DFT results

Compound & Space group & Functional & Formation energy per atom [eV per atom] & measured \\
\hline
calcium cyanamide (CaCN2) & R-3m & DFT-HSE06 & -0.90 & formation enthalpy = -350.6 kJ/mol (F5_1, 298 K) \\
Al3AsP2 & Cmc21 & r²SCAN+rVV10 & -0.68 & - \\
ScNiAs & P-62m & DFT-r2SCAN & -1.05 & - \\
K13Sc24S40 & R-3m & r²SCAN+rVV10 & -2.08 & - \\
SnHf7O & P3m1 & DFT-r2SCAN & -0.71 & - \\
calcium metagermanate (CaGeO3) & R-3c & DFT-r2SCAN & -2.46 & CaGeO3 (triclinic, P-1): formation enthalpy = -1285.3 kJ/mol, or -2.6642 eV/atom (298 K) \\
sodium bismuth sulfide (NaBiS2) & R-3m & DFT-r2SCAN & -0.88 & - \\
CoSc3 & Pnma & DFT-r2SCAN & -0.13 & - \\
GaLaCaO4 & Pnma & DFT-r2SCAN & -3.05 & - \\
Os4ScSi2 & P42/mnm & DFT-r2SCAN & -0.46 & - \\
scandium(III) telluride (Sc2Te3) & C2/m & DFT-r2SCAN & -1.44 & - \\
PtCuRbS3 & P-31m & DFT-r2SCAN & -0.68 & - \\